Calculated properties

Task: estimate the optB88-vdW//rev-vdW-DF2 result for the reaction Rh(EtCp)(cod)* → Rh(cyclo[CH2CH2CHCHCH2CHCHCH])(EtCp)* + H* on Rh(111) precovered with 7.6 O per nm² (1.57 nm² cell, cod: 1,5-cyclooctadiene) (remark: the same calculation in rev-vdW-DF2 missed its lab check on clean surfaces' barriers; the layer has a lower arrangement that the search missed; the layer rearranges into a higher form than its reference, and a lower one may exist; the search may have missed a lower arrangement of the layer; any barrier to entering the layer is left out).
Answer: energy of the transition state relative to the gas-phase reactant -0.57 eV

Task: estimate the DFT-r2SCAN result for hafnium impurity atoms dissolved in Ag [#225] (remark: this method missed its lab check on differences between solutes).
Answer: equilibrium activation energy of diffusion by vacancies, from its most stable site 1.75 eV